Calculated properties

1. two-atom system of uncharged Cl and K in free space, for the lowest-energy unrestricted determinant found: scalar-relativistic r²SCAN expectation value of the total spin-squared operator S² at r = 1.6 Å 0.00, expectation value of the total spin-squared operator S² at r = 1.8 Å 0.00, expectation value of the total spin-squared operator S² at r = 2 Å 0.00, expectation value of the total spin-squared operator S² at r = 2.2 Å 0.00
2. two-atom system of uncharged Be and Pb in free space, for the lowest-energy unrestricted determinant found: scalar-relativistic r²SCAN expectation value of the total spin-squared operator S² at r = 1 Å 2.01, expectation value of the total spin-squared operator S² at r = 1.1 Å 2.01, expectation value of the total spin-squared operator S² at r = 1.2 Å 2.01, expectation value of the total spin-squared operator S² at r = 1.3 Å 2.02, expectation value of the total spin-squared operator S² at r = 1.4 Å 2.05, expectation value of the total spin-squared operator S² at r = 1.5 Å 2.08
3. two-atom system of uncharged V and Cd in free space, for the lowest-energy unrestricted determinant found: scalar-relativistic r²SCAN expectation value of the total spin-squared operator S² at r = 0.6 Å 0.77, expectation value of the total spin-squared operator S² at r = 0.7 Å 3.77, expectation value of the total spin-squared operator S² at r = 0.8 Å 3.78, expectation value of the total spin-squared operator S² at r = 0.9 Å 3.78, expectation value of the total spin-squared operator S² at r = 1 Å 3.78, expectation value of the total spin-squared operator S² at r = 1.1 Å 3.78
4. an isolated pair of neutral Li and Ar atoms, lowest electronic state found, spin-unrestricted: scalar-relativistic r²SCAN expectation value of the total spin-squared operator S² at r = 0.25 Å 0.75, expectation value of the total spin-squared operator S² at r = 0.3 Å 0.75, expectation value of the total spin-squared operator S² at r = 0.35 Å 0.75, expectation value of the total spin-squared operator S² at r = 0.4 Å 0.75, expectation value of the total spin-squared operator S² at r = 0.45 Å 0.75, expectation value of the total spin-squared operator S² at r = 0.5 Å 0.75
5. two-atom system of uncharged As and Se in free space, for the lowest-energy unrestricted determinant found: scalar-relativistic r²SCAN expectation value of the total spin-squared operator S² at r = 2 Å 0.76
6. two-atom system of uncharged V and Cu in free space, for the lowest-energy unrestricted determinant found: scalar-relativistic r²SCAN expectation value of the total spin-squared operator S² at r = 0.5 Å 2.01, expectation value of the total spin-squared operator S² at r = 0.6 Å 6.03, expectation value of the total spin-squared operator S² at r = 0.7 Å 6.03, expectation value of the total spin-squared operator S² at r = 0.8 Å 6.03, expectation value of the total spin-squared operator S² at r = 0.9 Å 6.03, expectation value of the total spin-squared operator S² at r = 1 Å 6.02
7. two-atom system of uncharged V and La in free space, for the lowest-energy unrestricted determinant found: scalar-relativistic r²SCAN expectation value of the total spin-squared operator S² at r = 0.7 Å 0.00, expectation value of the total spin-squared operator S² at r = 0.8 Å 0.59, expectation value of the total spin-squared operator S² at r = 0.9 Å 0.00, expectation value of the total spin-squared operator S² at r = 1 Å 0.00, expectation value of the total spin-squared operator S² at r = 1.1 Å 0.00, expectation value of the total spin-squared operator S² at r = 1.2 Å 2.01
8. two-atom system of uncharged Sc and Sn in free space, for the lowest-energy unrestricted determinant found: scalar-relativistic r²SCAN expectation value of the total spin-squared operator S² at r = 2 Å 0.78, expectation value of the total spin-squared operator S² at r = 2.2 Å 0.84, expectation value of the total spin-squared operator S² at r = 2.4 Å 1.13
9. two-atom system of uncharged N and Zn in free space, for the lowest-energy unrestricted determinant found: scalar-relativistic r²SCAN expectation value of the total spin-squared operator S² at r = 0.4 Å 0.76, expectation value of the total spin-squared operator S² at r = 0.45 Å 0.76, expectation value of the total spin-squared operator S² at r = 0.5 Å 0.76, expectation value of the total spin-squared operator S² at r = 0.6 Å 0.76, expectation value of the total spin-squared operator S² at r = 0.7 Å 0.76, expectation value of the total spin-squared operator S² at r = 0.8 Å 0.76
10. an isolated pair of neutral B and Sb atoms, lowest electronic state found, spin-unrestricted: scalar-relativistic r²SCAN expectation value of the total spin-squared operator S² at r = 1.5 Å 0.00, expectation value of the total spin-squared operator S² at r = 1.6 Å 0.00, expectation value of the total spin-squared operator S² at r = 1.8 Å 2.02, expectation value of the total spin-squared operator S² at r = 2 Å 2.02
11. two-atom system of uncharged Mo and W in free space, for the lowest-energy unrestricted determinant found: scalar-relativistic r²SCAN expectation value of the total spin-squared operator S² at r = 1.4 Å 0.30, expectation value of the total spin-squared operator S² at r = 1.5 Å 0.15, expectation value of the total spin-squared operator S² at r = 1.6 Å 0.00, expectation value of the total spin-squared operator S² at r = 1.8 Å 0.00, expectation value of the total spin-squared operator S² at r = 2 Å 1.64
12. two-atom system of uncharged N and Ar in free space, for the lowest-energy unrestricted determinant found: scalar-relativistic r²SCAN expectation value of the total spin-squared operator S² at r = 1.4 Å 0.76, expectation value of the total spin-squared operator S² at r = 1.5 Å 0.76, expectation value of the total spin-squared operator S² at r = 1.6 Å 0.76, expectation value of the total spin-squared operator S² at r = 1.8 Å 0.76, expectation value of the total spin-squared operator S² at r = 2 Å 3.76, expectation value of the total spin-squared operator S² at r = 2.2 Å 3.76
13. an isolated pair of neutral Zr and Re atoms, lowest electronic state found, spin-unrestricted: scalar-relativistic r²SCAN expectation value of the total spin-squared operator S² at r = 0.35 Å 0.78, expectation value of the total spin-squared operator S² at r = 0.4 Å 3.76, expectation value of the total spin-squared operator S² at r = 0.45 Å 0.76, expectation value of the total spin-squared operator S² at r = 0.5 Å 0.75, expectation value of the total spin-squared operator S² at r = 0.6 Å 0.75, expectation value of the total spin-squared operator S² at r = 0.7 Å 0.75
14. two-atom system of uncharged Y and Hf in free space, for the lowest-energy unrestricted determinant found: scalar-relativistic r²SCAN expectation value of the total spin-squared operator S² at r = 2.4 Å 4.04
15. an isolated pair of neutral Kr and Ba atoms, lowest electronic state found, spin-unrestricted: scalar-relativistic r²SCAN expectation value of the total spin-squared operator S² at r = 2.4 Å 0.00, expectation value of the total spin-squared operator S² at r = 2.6 Å 0.00, expectation value of the total spin-squared operator S² at r = 2.8 Å 0.00, expectation value of the total spin-squared operator S² at r = 3 Å 0.00, expectation value of the total spin-squared operator S² at r = 3.25 Å 0.00, expectation value of the total spin-squared operator S² at r = 3.5 Å 0.00
16. two-atom system of uncharged Na and Nb in free space, for the lowest-energy unrestricted determinant found: scalar-relativistic r²SCAN expectation value of the total spin-squared operator S² at r = 1.8 Å 6.27, expectation value of the total spin-squared operator S² at r = 2 Å 12, expectation value of the total spin-squared operator S² at r = 2.2 Å 12, expectation value of the total spin-squared operator S² at r = 2.4 Å 12, expectation value of the total spin-squared operator S² at r = 2.6 Å 6.25
17. two-atom system of uncharged F and Sb in free space, for the lowest-energy unrestricted determinant found: scalar-relativistic r²SCAN expectation value of the total spin-squared operator S² at r = 0.5 Å 0.00, expectation value of the total spin-squared operator S² at r = 0.6 Å 0.00, expectation value of the total spin-squared operator S² at r = 0.7 Å 0.00, expectation value of the total spin-squared operator S² at r = 0.8 Å 0.00, expectation value of the total spin-squared operator S² at r = 0.9 Å 2.01, expectation value of the total spin-squared operator S² at r = 1 Å 2.01
18. two-atom system of uncharged Se and Nb in free space, for the lowest-energy unrestricted determinant found: scalar-relativistic r²SCAN expectation value of the total spin-squared operator S² at r = 0.7 Å 0.75, expectation value of the total spin-squared operator S² at r = 0.8 Å 0.75, expectation value of the total spin-squared operator S² at r = 0.9 Å 0.75, expectation value of the total spin-squared operator S² at r = 1 Å 0.75, expectation value of the total spin-squared operator S² at r = 1.1 Å 0.75, expectation value of the total spin-squared operator S² at r = 1.2 Å 3.76
19. two-atom system of uncharged Au and Hg in free space, for the lowest-energy unrestricted determinant found: scalar-relativistic r²SCAN expectation value of the total spin-squared operator S² at r = 1.6 Å 0.76, expectation value of the total spin-squared operator S² at r = 1.8 Å 0.76, expectation value of the total spin-squared operator S² at r = 2 Å 0.76, expectation value of the total spin-squared operator S² at r = 2.2 Å 0.76, expectation value of the total spin-squared operator S² at r = 2.4 Å 0.76, expectation value of the total spin-squared operator S² at r = 2.6 Å 0.76
20. an isolated pair of neutral Mo and Sb atoms, lowest electronic state found, spin-unrestricted: scalar-relativistic r²SCAN expectation value of the total spin-squared operator S² at r = 0.35 Å 3.77, expectation value of the total spin-squared operator S² at r = 0.4 Å 0.77, expectation value of the total spin-squared operator S² at r = 0.45 Å 0.85, expectation value of the total spin-squared operator S² at r = 0.5 Å 15.77, expectation value of the total spin-squared operator S² at r = 0.6 Å 0.75, expectation value of the total spin-squared operator S² at r = 0.7 Å 0.75
21. two-atom system of uncharged Ni and In in free space, for the lowest-energy unrestricted determinant found: scalar-relativistic r²SCAN expectation value of the total spin-squared operator S² at r = 0.3 Å 0.75, expectation value of the total spin-squared operator S² at r = 0.35 Å 3.77, expectation value of the total spin-squared operator S² at r = 0.4 Å 0.76, expectation value of the total spin-squared operator S² at r = 0.45 Å 3.75, expectation value of the total spin-squared operator S² at r = 0.5 Å 3.76, expectation value of the total spin-squared operator S² at r = 0.6 Å 0.76
22. two-atom system of uncharged C and Mn in free space, for the lowest-energy unrestricted determinant found: scalar-relativistic r²SCAN expectation value of the total spin-squared operator S² at r = 1.4 Å 3.93
23. two-atom system of uncharged Sn and Re in free space, for the lowest-energy unrestricted determinant found: scalar-relativistic r²SCAN expectation value of the total spin-squared operator S² at r = 0.4 Å 3.76, expectation value of the total spin-squared operator S² at r = 0.45 Å 1.76, expectation value of the total spin-squared operator S² at r = 0.5 Å 3.76, expectation value of the total spin-squared operator S² at r = 0.6 Å 0.75, expectation value of the total spin-squared operator S² at r = 0.7 Å 0.75, expectation value of the total spin-squared operator S² at r = 0.8 Å 0.75
24. an isolated pair of neutral Ag and Cs atoms, lowest electronic state found, spin-unrestricted: scalar-relativistic r²SCAN expectation value of the total spin-squared operator S² at r = 1.4 Å 0.00, expectation value of the total spin-squared operator S² at r = 1.5 Å 0.00, expectation value of the total spin-squared operator S² at r = 1.6 Å 0.00, expectation value of the total spin-squared operator S² at r = 1.8 Å 0.00, expectation value of the total spin-squared operator S² at r = 2 Å 0.00, expectation value of the total spin-squared operator S² at r = 2.2 Å 0.00
25. an isolated pair of neutral B and Zn atoms, lowest electronic state found, spin-unrestricted: scalar-relativistic r²SCAN expectation value of the total spin-squared operator S² at r = 0.8 Å 3.75, expectation value of the total spin-squared operator S² at r = 0.9 Å 3.75, expectation value of the total spin-squared operator S² at r = 1 Å 3.76, expectation value of the total spin-squared operator S² at r = 1.1 Å 3.76, expectation value of the total spin-squared operator S² at r = 1.2 Å 3.76, expectation value of the total spin-squared operator S² at r = 1.3 Å 3.77
26. two-atom system of uncharged As and Ag in free space, for the lowest-energy unrestricted determinant found: scalar-relativistic r²SCAN expectation value of the total spin-squared operator S² at r = 1.4 Å 2.01, expectation value of the total spin-squared operator S² at r = 1.5 Å 2.01, expectation value of the total spin-squared operator S² at r = 1.6 Å 2.01, expectation value of the total spin-squared operator S² at r = 1.8 Å 2.01, expectation value of the total spin-squared operator S² at r = 2 Å 2.01, expectation value of the total spin-squared operator S² at r = 2.2 Å 2.01
27. two-atom system of uncharged Si and Tl in free space, for the lowest-energy unrestricted determinant found: scalar-relativistic r²SCAN expectation value of the total spin-squared operator S² at r = 0.6 Å 0.75, expectation value of the total spin-squared operator S² at r = 0.7 Å 0.76, expectation value of the total spin-squared operator S² at r = 0.8 Å 0.75, expectation value of the total spin-squared operator S² at r = 0.9 Å 0.76, expectation value of the total spin-squared operator S² at r = 1 Å 0.76, expectation value of the total spin-squared operator S² at r = 1.1 Å 0.76
28. two-atom system of uncharged N and Sb in free space, for the lowest-energy unrestricted determinant found: scalar-relativistic r²SCAN expectation value of the total spin-squared operator S² at r = 0.45 Å 2.01, expectation value of the total spin-squared operator S² at r = 0.5 Å 2.01, expectation value of the total spin-squared operator S² at r = 0.6 Å 2.00, expectation value of the total spin-squared operator S² at r = 0.7 Å 2.01, expectation value of the total spin-squared operator S² at r = 0.8 Å 2.01, expectation value of the total spin-squared operator S² at r = 0.9 Å 2.01
29. two-atom system of uncharged In and Ir in free space, for the lowest-energy unrestricted determinant found: scalar-relativistic r²SCAN expectation value of the total spin-squared operator S² at r = 0.9 Å 0.00, expectation value of the total spin-squared operator S² at r = 1 Å 0.00, expectation value of the total spin-squared operator S² at r = 1.1 Å 0.00, expectation value of the total spin-squared operator S² at r = 1.2 Å 0.00, expectation value of the total spin-squared operator S² at r = 1.3 Å 0.00, expectation value of the total spin-squared operator S² at r = 1.4 Å 0.00
30. two-atom system of uncharged Ni and La in free space, for the lowest-energy unrestricted determinant found: scalar-relativistic r²SCAN expectation value of the total spin-squared operator S² at r = 0.7 Å 3.75, expectation value of the total spin-squared operator S² at r = 0.8 Å 0.78, expectation value of the total spin-squared operator S² at r = 0.9 Å 0.81, expectation value of the total spin-squared operator S² at r = 1 Å 0.78, expectation value of the total spin-squared operator S² at r = 1.1 Å 0.78, expectation value of the total spin-squared operator S² at r = 1.2 Å 0.78
31. two-atom system of uncharged Cu and La in free space, for the lowest-energy unrestricted determinant found: scalar-relativistic r²SCAN expectation value of the total spin-squared operator S² at r = 0.3 Å 1.00, expectation value of the total spin-squared operator S² at r = 0.35 Å 1.00, expectation value of the total spin-squared operator S² at r = 0.4 Å 1.01, expectation value of the total spin-squared operator S² at r = 0.45 Å 6.00, expectation value of the total spin-squared operator S² at r = 0.5 Å 6.01, expectation value of the total spin-squared operator S² at r = 0.6 Å 6.01
32. an isolated pair of neutral Li and Te atoms, lowest electronic state found, spin-unrestricted: scalar-relativistic r²SCAN expectation value of the total spin-squared operator S² at r = 0.35 Å 0.75, expectation value of the total spin-squared operator S² at r = 0.4 Å 0.75, expectation value of the total spin-squared operator S² at r = 0.45 Å 0.75, expectation value of the total spin-squared operator S² at r = 0.5 Å 0.75, expectation value of the total spin-squared operator S² at r = 0.6 Å 0.76, expectation value of the total spin-squared operator S² at r = 0.7 Å 0.76